Simulation summary

Within DFT (PBEsol), tetragonal ordered Sc0.5Al0.5N (P-4m2) is found to have an εs of 11.1.
Within DFT (PBEsol), tetragonal InAl2As2Sb (I-4m2) (remark: doubtful) is found to have an εs of 14.8.
Within DFT (PBEsol), rhombohedral Al4C3 (under biaxial strain of +0.5% in the (0001) plane) is found to have an εs of 17.6.
Within DFT (PBEsol), InScAl2N4 (R-3m) is found to have an εs of 29.2.
trigonal beryllium cadmium zinc telluride BeCdZnTe3 (P3m1) was studied in DFT (PBEsol) (remark: doubtful), where its εs equals 10.9.
tetragonal ordered Sc0.5In0.5N (P4/mmm) (under biaxial strain of -3% in the (001) plane) was studied in DFT (PBEsol) (remark: doubtful), where its εs equals 84.6.
Within DFT (PBEsol), KSnP (P63mc) (remark: doubtful) is found to have an εs of 12.1.
Within DFT (PBEsol), BeMgZnTe3 (P3m1) is found to have an εs of 9.6.
Within DFT (PBEsol), BeZnS2 (P-4m2) is found to have an εs of 8.3.
Within DFT (PBEsol), trigonal mercury magnesium sulfide HgMg2S3 (P3m1) (remark: doubtful) is found to have an εs of 10.1.
NaLi2Rh3O6 (C2/m) was studied in DFT (PBEsol), where its εs equals 22.7.
cubic ordered NbFeSb0.75As0.25 (P-43m) was studied in DFT (PBEsol) (remark: doubtful), where its εs equals 42.7.
rhombohedral rubidium lutetium telluride RbLuTe2 (R-3m) was studied in DFT (PBEsol), where its εs equals 13.2.
Within DFT (PBEsol), MgGeN2 (R-3m) is found to have an εs of 22.1.
Within DFT (PBEsol), rhombohedral CaCP2 (R-3m) (remark: doubtful) is found to have an εs of 17.7.
Within DFT (PBEsol), trigonal yttrium scandium indium nitride YScInN3 (P3m1) is found to have an εs of 45.9.
rock-salt BaS (at a pressure of 1 GPa) was studied in DFT-LDA, where its εs equals 13.8. As measured, BaS (Fm-3m) at ambient pressure has a static permittivity of 11.3.
Within DFT (PBEsol), half-Heusler ZrNiGe (remark: doubtful) is found to have an εs of 25.2.
rhombohedral BaSr2Al3Ge3H3 (R3) was studied in DFT (PBEsol), where its εs equals 20.3.
BGaAl2N4 (I-4) was studied in DFT (PBEsol), where its εs equals 9.6.
Within DFT (PBEsol), Ga3BP4 (P-43m) (remark: doubtful) is found to have an εs of 12.7.
Within DFT (PBEsol), cubic titanium nickel silicide TiNiSi (F-43m) (remark: doubtful) is found to have an εs of 27.5.
Within DFT (PBEsol), wurtzite GaN (P63mc) (+1.6% biaxial strain in the (11-20) plane, other dimensions held) is found to have an εs of 11.0. In experiments on unstrained GaN (wurtzite, P63mc), the static permittivity is 8.9 (298 K).
tetragonal ordered Ga0.5Al0.5As (P-4m2) (lattice fixed to that of GaAlP2) was studied in DFT (PBEsol) (remark: doubtful), where its εs equals 12.0.
Within DFT (PBEsol), tetragonal InAl2PAs2 (I-4m2) (remark: doubtful) is found to have an εs of 12.8.
HfPdSi (F-43m) was studied in DFT (PBEsol), where its εs equals 21.1.
tetragonal ordered GaP0.75As0.25 (P-4m2) was studied in DFT (PBEsol), where its εs equals 13.4.
Within DFT (PBEsol), trigonal scandium aluminum gallium nitride ScAlGaN3 (P3m1) is found to have an εs of 38.2.
Sr4Se3S (Pm-3m) was studied in DFT (PBEsol), where its εs equals 12.0.
GaBP2 (P3m1) was studied in DFT (PBEsol) (remark: doubtful), where its εs equals 11.2.
Within DFT (PBEsol), tetragonal ordered LiIn0.5Ga0.5Te2 (I-4) is found to have an εs of 10.1.
Within DFT (PBEsol), BeTe (F-43m) (+2.25% biaxial strain in the (001) plane) is found to have an εs of 8.7.